cyclo[C(CCH)CHCHCHCHCH] adsorbed on Mo(110) / optB88-vdW//rev-vdW-DF2 (remark: the same calculation in rev-vdW-DF2 missed its lab check on binding energies) / adsorption Gibbs free energy ΔG_ads(T, p) at T = 200 °C and p = 10 Pa, harmonic approximation: -3.79 eV / adsorption Gibbs free energy ΔG_ads(T, p) at T = 300 °C and p = 10 Pa, harmonic approximation: -3.48 eV / adsorption Gibbs free energy ΔG_ads(T, p) at T = 400 °C and p = 10 Pa, harmonic approximation: -3.17 eV